Computed values

GaAl₄P₄As (Imm2, orthorhombic) was studied in r2SCAN, where its volume equals 20.9 Å³ per atom.
the La-Pd-Cu-Sn compound LaPdCuSn₂ (P4/nmm, tetragonal) was studied in PBEsol, where its volume equals 21.6 Å³ per atom.